DFT results

rev-vdW-DF2 predicts that one F atom filling a single Ni vacancy 4.3 Å beneath the Al-terminated (100) facet of NiAl (F moves off-site on relaxation) has a F height above the topmost atoms of the clean surface of -3.51 Å, a distance of F from the ideal lattice position of 0.86 Å, a closest fluorine–aluminum contact distance of 1.93 Å, a Bader charge on F of -1.05 e and a maximum host-atom displacement Δr_max of 0.57 Å. rev-vdW-DF2 gives atomic F on the Si-terminated tetragonal MoSi2(112) surface (the most weakly bound atom of an adsorbed layer of 4.8 F atoms/nm² (4 per cell), with the others left on the surface, most stable site) a F height above the topmost atoms of the clean surface of 1.75 Å, a closest fluorine–silicon contact distance of 1.63 Å, a distance from F to its nearest F neighbor in the adlayer of 4.54 Å and a Bader charge on F of -0.83 e.